Crystal; Space group; Functional; Remark; Energy of mixing from SrCl2 and SrBr2 in the Fm-3m structure [meV/atom]
ordered SrBr₁.₅Cl₀.₅; P4̄m2; HSE06 hybrid DFT; doubtful: it includes the strain energy of another functional's geometry; 11.62
SrBrCl; F4̄3m; RPA@r²SCAN; -; 14.22